DFT results

HSE06 on r2SCAN geometries gives a Ga atom (bonded to 4 O; 3.96 Å from the defect) at interstitial H (charge -1; as a hydroxyl; nearest metals Zn at 2.4 Å, Zn at 2.4 Å, Ga at 2.6 Å, In at 2.9 Å and In at 3.5 Å) in a-InGaZnO4 at a low density of 5.24 g/cm³ (remark: such values missed their lab check; a learned potential made the glass; it may ionize in a larger cell; metals trap two of the electrons, and in HSE06 such forms are almost never as stable as charge +1) a quadrupole interaction constant C_Q of the ⁷¹Ga nucleus of -14.0 MHz.